Al$_{7}$BN$_{8}$ [Cm, No. 8], substitutional Re impurity at the B site, ordered alloy, under the most favorable growth conditions for the defect, Δμ_Re = 0 eV and Δμ_B = -1.72 eV relative to the elemental phases
functional: r2SCAN with HSE06 band edges
remark: the host itself is unstable; the chemical potentials are unsure; an unsure finite-size correction; not checked against measurements
E$_{f}$(q = +4, E$_{F}$ = E$_{VBM}$): -3.65 eV
E$_{f}$(q = +3, E$_{F}$ = E$_{VBM}$): -3.48 eV
E$_{f}$(q = -4, E$_{F}$ = E$_{VBM}$): 21.34 eV

HfSiO$_{4}$ [I4$_{1}$/amd, No. 141], substitutional Ag impurity at the Si site, growth conditions chosen to minimise the dopant's formation energy, chemical potentials of 0 eV (Ag) and -7.1 eV (Si) referenced to the elements
functional: r2SCAN with HSE06 band edges
remark: not converged with the cell's size; not checked against measurements
E$_{f}$(q = +1, E$_{F}$ = E$_{VBM}$): 4.68 eV
E$_{f}$(q = 0, E$_{F}$ = E$_{VBM}$): 5.89 eV
E$_{f}$(q = -1, E$_{F}$ = E$_{VBM}$): 7.80 eV
E$_{f}$(q = -2, E$_{F}$ = E$_{VBM}$): 11.03 eV
E$_{f}$(q = -3, E$_{F}$ = E$_{VBM}$): 15.39 eV
formation energy (E$_{F}$ = E$_{g}$/2): 3.79 eV

In$_{3}$AlAs$_{4}$ [P$\bar{4}$3m, No. 215], substitutional Li impurity at the Al site, ordered alloy, under the most favorable growth conditions for the defect, Δμ_Li = -1.15 eV and Δμ_Al = -1.22 eV relative to the elemental phases
functional: r2SCAN+rVV10 with HSE06 band edges
remark: not checked against measurements
E$_{f}$(q = -2, E$_{F}$ = E$_{VBM}$): 2.47 eV
formation energy (E$_{F}$ = E$_{g}$/2): 1.43 eV

Zn$_{4}$SeS$_{3}$ [P$\bar{4}$3m, No. 215], substitutional Mg impurity at the Zn site, ordered alloy, under the most favorable growth conditions for the defect, Δμ_Mg = -1.39 eV and Δμ_Zn = 0 eV relative to the elemental phases
functional: r2SCAN with HSE06 band edges
remark: not checked against measurements
E$_{f}$(q = 0, E$_{F}$ = E$_{VBM}$): 0.19 eV
formation energy (E$_{F}$ = E$_{g}$/2): 0.19 eV